Calculated properties

Compound	Symmetry	System	Method	Remark	Formation energy E_f [eV]
VTi2C	P63/mmc	neutral vanadium-on-Ti antisite, 32-atom supercell, referenced to the pure elements	OFR2	doubtful: it includes the strain energy of another functional's geometry	0.1
GaSi3C3N	Pm	neutral C monovacancy (site 3 of 3), 32-atom supercell, referenced to the pure elements	PBEsol	-	4.6